{"compound": "AlSb", "space_group": "F-43m", "system": "Ta on Al's site, neutral, 2 unpaired electrons, 1e20 defects/cm³", "method": "PBEsol (partly with r²SCAN force constants) + T-matrix and Boltzmann transport", "remark": "the same calculation in r2SCAN missed its lab check; leaves out scattering by the defect's spin or reorientation", "relative lowering of the 300 K lattice thermal conductivity [%]": 57, "excess thermal resistivity at 300 K [m K/kW]": 33}